r²SCAN+rVV10 run on V3InO9 (space group C2/c) finished: net moment = 0.0 μB per atom
r²SCAN+U run on Cu2Sr5O8 (space group I4/mmm) finished: net moment = 0.0 μB per atom
r²SCAN+U run on TaTi9Ca9NaSi10O50 (space group P1) finished: net moment = 0.0 μB per atom
DFT (r2SCAN) run on Zn2La4N (space group C2/m) (remark: the magnetic order is undecided) finished: net moment = 0.0 μB per atom
DFT (r2SCAN) run on ZrLa4N4 (space group P-3m1) finished: net moment = 0.0 μB per atom
DFT (r2SCAN) run on Sc12Cu11Sr12TlSe36 (space group Imm2) finished: net moment = 0.0 μB per atom
DFT (r2SCAN) run on SnNb4C3 (space group P6_3/mmc) finished: net moment = 0.0 μB per atom
DFT (r2SCAN) run on Sn2RhCa (space group Cmcm) finished: net moment = 0.0 μB per atom
r²SCAN+rVV10 run on PbMgCa (space group Pnma) finished: net moment = 0.0 μB per atom
DFT (r2SCAN) run on W15TaB16 (space group C2) finished: net moment = 0.0 μB per atom
HSE06+D3 run on ordered ZnSe0.5S0.5 (space group P-4m2) finished: net moment = 0.0 μB per atom
r²SCAN+rVV10 run on BiSb3Te3 (space group R-3m) finished: net moment = 0.0 μB per atom
DFT (r2SCAN) run on W7HfRh16O48 (space group Fmmm) (remark: the magnetic order is undecided) finished: net moment = 0.0 μB per atom
rev-vdW-DF2 run on S7F48P (space group Im-3m) (remark: the magnetic order is undecided) finished: net moment = 0.0 μB per atom
HSEsol run on Sn8CrPb7Te16 (space group P1) finished: net moment = 0.1 μB per atom
DFT (r2SCAN) run on Al4CuCo3 (space group P4/mmm) finished: net moment = 0.0 μB per atom
DFT (r2SCAN) run on orthorhombic LuFeO3 (space group Pnma) finished: net moment = 0.0 μB per atom [observed: saturation moment per atom = 0.0108 μB (orthoferrite, in a saturating field, weak ferromagnetic moment of canted antiferromagnet)]
r²SCAN+rVV10 run on ReLi2Br6 (space group C2/m) finished: net moment = 0.0 μB per atom
r²SCANh run on V2TiO7 (space group Pa-3) finished: net moment = 0.0 μB per atom
r²SCAN+rVV10 run on MgSc2O (space group R-3m) finished: net moment = 0.0 μB per atom
DFT (r2SCAN) run on Ag3LaCa2 (space group Cmmm) finished: net moment = 0.0 μB per atom
r²SCAN+rVV10 run on PdBa4 (space group P2/m) finished: net moment = 0.1 μB per atom
r²SCAN+rVV10 run on Al2Se2S (space group Imm2) finished: net moment = 0.0 μB per atom
DFT (r2SCAN) run on MoTa2N2 (space group I4/mmm) finished: net moment = 0.0 μB per atom
DFT (PBEsol) run on AlZnTi2 (space group P4/mmm) finished: net moment = 0.0 μB per atom
DFT (r2SCAN) run on Ru3Si (space group P4/mmm) finished: net moment = 0.0 μB per atom
DFT (r2SCAN) run on SnCu8 (space group I4/mmm) finished: net moment = 0.0 μB per atom
DFT (r2SCAN) run on Ti2MnMgO6 (space group R3) finished: net moment = 0.0 μB per atom
DFT (r2SCAN) run on K3ReN3 (space group P21/c) finished: net moment = 0.0 μB per atom
hybrid DFT (HSE06) run on calcite-type GaBO3 (space group R-3c) finished: net moment = 0.0 μB per atom
DFT (r2SCAN) run on Ti2ZrO6 (space group P1) finished: net moment = 0.0 μB per atom
r²SCAN+rVV10 run on MoSi2-type Zr2Pd (space group I4/mmm) finished: net moment = 0.0 μB per atom